DFT results

Calculations on amorphous Ta54Nb24Zr22 oxide with r2SCAN with HSE06's shift (remark: a learned potential made the glass) yield a calculated optical band gap (Tauc) of 4.530 eV and a refractive index n at λ = 633 nm of 2.119.
Calculations on amorphous aluminum titanium lanthanum oxide (Ti/(Al+Ti+La) = 0.29, La/(Al+Ti+La) = 0.2) with r2SCAN with HSE06's shift (remark: a learned potential made the glass) yield a calculated optical band gap (Tauc) of 4.578 eV and a refractive index n at λ = 633 nm of 1.955.
Calculations on amorphous aluminum phosphorus silicon oxide (P/(Al+P+Si) = 0.16, Si/(Al+P+Si) = 0.1) with r2SCAN with HSE06's shift (remark: a learned potential made the glass) yield a calculated optical band gap (Tauc) of 6.246 eV and a refractive index n at λ = 633 nm of 1.610.
Calculations on amorphous Te-Ge-Sb (25 at.% Ge and 15 at.% Sb, balance Te) with r2SCAN with HSE06's shift (remark: a learned potential made the glass; this method failed a lab check: Tauc gap, between like materials) yield a calculated optical band gap (Tauc) of 0.567 eV.
Calculations on amorphous ZrLaON (20.9 at.% Zr, 18.5 at.% La, 42.4 at.% O and 18.2 at.% N) with r2SCAN with HSE06's shift (remark: a learned potential made the glass) yield a calculated optical band gap (Tauc) of 3.332 eV and a refractive index n at λ = 633 nm of 2.332.
Calculations on amorphous aluminum silicon oxide (Si/(Al+Si) = 0.26) with r2SCAN with HSE06's shift (remark: a learned potential made the glass) yield a calculated optical band gap (Tauc) of 5.859 eV and a refractive index n at λ = 633 nm of 1.617.
Calculations on amorphous SiBON (23 at.% Si, 18.8 at.% B, 26.2 at.% O and 32 at.% N) with r2SCAN with HSE06's shift (remark: a learned potential made the glass) yield a calculated optical band gap (Tauc) of 4.768 eV and a refractive index n at λ = 633 nm of 1.730.
Calculations on amorphous Si50P22B17Zr11 oxide with r2SCAN with HSE06's shift (remark: a learned potential made the glass) yield a calculated optical band gap (Tauc) of 6.006 eV and a refractive index n at λ = 633 nm of 1.558.